DFT results

With HSE06, we obtain for a Si dangling bond bonded to two O atoms and one Si atom near the interface between SiO₂ and Si(001) in model 2 (0.9 Å into the amorphous SiO2 from interface 1, total charge -1, reaction: Si-H + H in a bond of the channel → bare Si + H2) (remark: one path at one site in one model; the bonds that change differ from those named; an end point may not be fully relaxed; this method missed its lab check) an energy of the initial state relative to the neutral dangling bond alone, H2 in the gas and an electron at the conduction edge of Si of 0.06 eV.
Calculations on tris(dimethylamino)silane adsorbed on bare Ru(0001) (1.01 nm² cell, gas at 10 Pa) with transition-state theory on rev-vdW-DF2//r²SCAN+rVV10 (remark: this method missed its lab check on desorption) yield a log10(θ) at adsorption-desorption equilibrium for the intact molecule, 250 °C, reactions ignored of -2.3.
With r²SCAN+rVV10, we obtain for the reaction Si2H6(g) → Si2H5* + H* (dissociative adsorption) at the two atoms of one dimer (bare Ge and bare Ge) on clean Ge(001) 2×1 (2.56 nm² slab cell) a ZPE correction to the activation barrier, relative to the adsorbed state of -0.05 eV, a change in the transition-state energy on including ZPE, versus separated reactants of -0.03 eV, a zero-point vibrational contribution to ΔE_ads in the pre-reaction state of 0.02 eV and a ZPE(product) − ZPE(separated reactants) of 0.02 eV.
Calculations on the inclusion of four cubically stacked layers on (0001) in Zn [P63/mmc] (both faces together) with LDA on r²SCAN geometries (remark: not checked against measurements) yield a planar fault energy of 265 mJ/m².
With HSE06 ΔSCF on r²SCAN geometries, we obtain for a substitutional S impurity at the O site neighboring an O vacancy defect in alpha-quartz silicon(IV) oxide [P3₂21, #154] (charge 0, atom: Si with 2 O at 1.62 to 1.63 Å, 1 S at 2.09 Å and 1 Si at 2.39 Å, 1.3 Å from the defect) (remark: such values missed their lab check; the frozen core may make Si's shifts 10 to 20% too large) a Si 2p binding energy shift with respect to the pristine bulk of -1.00 eV.
Calculations on the aqueous cleavage of the Zr-O bond of ZrF3-OZr(OH)3 (a cluster model of ZrO2) by H3PO4 (3 further explicit waters, etchant at 1 mol/L, a path on which the metal first binds the new group) with ωB97M-V/C-PCM//B3LYP-D4 (remark: this method missed its lab check; includes the metal's uptake of water; the metal may hold too few waters; forms with a further bridge, which can be much lower, were left out) yield a Gibbs free energy of the third intermediate (bond intact, new non-water ligand on the metal) relative to the separated reactants at 25 °C of -178.0 kJ mol⁻¹, a ΔG‡ of TS4 (Zr–O bond scission) measured from the separated reactants at 25 °C of -107.7 kJ mol⁻¹ and a Gibbs free energy change from the separated reactants to the product complex at 25 °C of -101.6 kJ mol⁻¹.
Calculations on tetragonal (P42/nmc) HfO2 with Al on 6.25% of the cation sites and P on 6.25% of the cation sites (stress-free, one quasi-random Hf28Al2P2O64 cell) with LDA (remark: not checked against measurements; the tetragonal cell is distorted, and is tetragonal only on average) yield a shortest edge length of the pseudo-cubic unit cell of 4.973 Å, a pseudocubic lattice parameter b_pc, with a_pc ≤ b_pc ≤ c_pc of 5.006 Å and a length of the longest pseudocubic cell edge of 5.121 Å.
Calculations on a Zn atom (bonded to 4 O; 3.84 Å from the defect) (the lower in coupling of 2 such) at an O vacancy holding two H (charge +2; as one H on metal and a hydroxyl; the missing O was bonded to 4 Zn; nearest metals Zn at 2.1 Å, Zn at 2.2 Å, Zn at 2.3 Å, Zn at 2.8 Å and Zn at 3.7 Å) in amorphous Ga-Zn oxide (Ga:Zn = 1:5) with HSE06 on r²SCAN geometries (remark: such values missed their lab check; a learned potential made the glass) yield an electric quadrupole interaction constant C_Q(⁶⁷Zn) of -27.6 MHz.